BaNi2Ga in R-3m, (10-14) surface, ending in Ni over BaGa / r²SCAN / mean of the two principal surface stresses (tension positive): 0.7 N/m
(112̄0)-oriented Ir₅La surface in P6/mmm, no. 191, a half layer of Ir termination above LaIr₃ / r²SCAN / mean of the two principal surface stresses (tension positive): 1.5 N/m
Mg2RhZn in Cmcm, (110) surface, ending in half a plane of Zn over Mg / r²SCAN / mean of the two principal surface stresses (tension positive): 1.1 N/m
(101̄0)-oriented GeYZn surface in P6₃/mmc, no. 194, 0.5 Y (out of 2 Y) termination above Zn (out of ZnGe), Ge (out of ZnGe), 1.5 Y (out of 2 Y) and ZnGe / r²SCAN / mean of the two principal surface stresses (tension positive): 1.0 N/m